DFT results

r²SCAN predicts that Li₃BrICl [#9] ((100)-plane biaxial strain: +1.5%, cell clamped out of plane) has an average distance from each atom to its closest neighbor of 2.492 angstrom, a minimum first-shell coordination distance d_min of Li of 2.389 angstrom and a maximum first-shell Li–neighbour separation r_max of 2.795 angstrom.
PBEsol predicts that CoSn₄ [#68] (fixed AuSn₄ cell) (remark: without LO-TO splitting) has an ω_max(Γ) of 148 cm-1.
TPSS predicts that ordered Ta₀.₅Nb₁.₅Se [#99] (under biaxial strain of -3% in the (001) plane) has a D(E) averaged from about 0.2 eV below to about 0.2 eV above EF of 0.756 states/eV per atom.
PET-MAD-S 1.6+D3(BJ) (machine-learned potential) gives delafossite YCuO2 [R-3m] (-2% uniaxial strain along [11-20]) an atomic volume of 15.0 Å³ per atom.
r²SCAN+D3(BJ) predicts that SrAgAsO4 [Cmcm] has an εs of 10.2.
optB88-vdW predicts that NbVAu2 [P4/mmm] (+1.5% biaxial strain in the (110) plane) has an atomic volume of 16.9 Å³ per atom.
PBEsol gives YZrPt [P4/nmm] a C33 of 166.9 GPa, a C44 of 24.19 GPa, a direction-averaged Drude plasma frequency of 3.569 eV, an in-plane Drude plasma frequency of 3.818 eV, a Drude plasma frequency for light polarized along c of 3.011 eV and an orientationally averaged ρλ figure of merit of 13.80 10⁻¹⁶ Ω m².
MS0 predicts that ZrAuCl₆ [#2] has a D(E) averaged from about 0.2 eV below to about 0.2 eV above EF of 0.555 states/eV per atom.
LDA predicts that WS₃ [#191] has an atomic volume of 26.6 Å³ per atom.
PET-OMAD-S (machine-learned potential) predicts that Cd₅SSeTe₃ [#160] (-0.8% axial strain in the [0001] direction) has an E_strained − E_unstrained of 0.337 meV atom⁻¹ and a uniaxial stress (tension positive) of -0.432 GPa.
r²SCAN+SOC predicts that In₂GaNSb₂ [#156] (under biaxial strain of +3% in the (112̄0) plane) has a D(E) averaged from about 0.2 eV below to about 0.2 eV above EF of 0.182 states/eV per atom, an E_strained − E_unstrained of 13.29 meV atom⁻¹ and an average in-plane normal stress (+ tensile, − compressive) of 2.489 GPa.
HSE06 predicts that La₃SnO [#221] (under biaxial strain of -1.6% in the (001) plane) has a D(E) averaged from about 0.2 eV below to about 0.2 eV above EF of 0.753 states/eV per atom, an E_strained − E_unstrained of 5.807 meV atom⁻¹ and an average in-plane normal stress (+ tensile, − compressive) of -2.384 GPa.
N12 predicts that CrNi₅ [#65] has an atomic volume of 10.5 Å³ per atom.
HISS gives CdMg2S2Se [R3m] (at 4 GPa) a calculated band gap of 3.19 eV.
SevenNet-l3i5+D3(BJ) (machine-learned potential) predicts that ScCuSSe [#12] has an atomic volume of 18.8 Å³ per atom.
SevenNet-0+D3(BJ) (machine-learned potential) gives Sc₂AsPSe₈ [#5] (remark: without LO-TO splitting) an ω_max(Γ) of 350 cm-1.